Calculated properties

| crystal | space group | system | theory | remark | result |
|---|---|---|---|---|---|
| ordered InTe0.5Se0.5 | R3m | neutral Vac_Te defect, 28-atom cell, from the pure elements | PET-OMat-S+D3(BJ) (machine-learned potential) | - | energy of formation 1.55 eV |
| Ga2Al2P3As | Pmm2 | neutral Ga-on-Al antisite, 32-atom cell, from the pure elements | PBE+D3(BJ) | doubtful: it includes the strain energy of another functional's geometry | energy of formation 0.34 eV |
| 1T-hafnium disulphide | P-3m1 | two-dimensional (2D) nanosheet, 2 layers | DFT-PBE | - | hole effective mass (harmonic mean over directions) 0.259 m0 |
| ordered Ta0.25Nb0.75N(100) slab | Imm2 | 5.9 Å film | PET-MAD-S 1.6 (machine-learned potential) | - | specific surface energy 3.30 J m⁻² |
| Ga2AlAs3 | Cm | neutral As vacancy (next to 1 Al and 3 Ga), 30-atom cell, from the pure elements | DFT (LDA) | doubtful: it includes the strain energy of another functional's geometry | energy of formation 3.62 eV |
| HfTa2C3 | Immm | - | PBEsol+SOC | - | DOS near EF (about ±0.4 eV) 0.285 states/eV per atom |
| ordered ScGa0.5Al0.5O3 | R3 | neutral Vac_Al defect, 40-atom cell, from the pure elements | MACE-MPA-0 (machine-learned potential) | - | energy of formation 11.06 eV |
| AuCoSb4(110) slab | P2/m | 6.3 Å film | DFT-PBE | - | WF 4.37 eV |